r2SCAN+rVV10 predicts that the band of the symmetric Si-C stretch of CH3 bonded to Si (mixed with the symmetric Si-O stretch of O bonded to two Si; one mode per cell) at the reacting site before the step O-SiMe3* + InMe3 → O-InMe2* + SiMe4 (earlier: SiMe3(NMe2) binds at O-H and loses NMe2 as HNMe2) on hydroxylated (101) face of α-cristobalite SiO2 with 4.9 OH nm⁻² present as single silanols (1.6 nm² per periodic cell) (remark: less sure, as it couples to atoms that were held) has a fraction of the band's vibrational character from the assigned motion of 72 %. r2SCAN+rVV10 gives the band of the antisymmetric Si-N stretch of NH bonded to two Si (mixed with the bend of SiH bonded to three N; bend of NH bonded to two Si; 9 modes per cell) on β-Si3N4(0001) with 6.0 Si-H and 6.0 NH per nm² (1.5 nm² cell) a fraction of the band's vibrational character from the assigned motion of 63 %.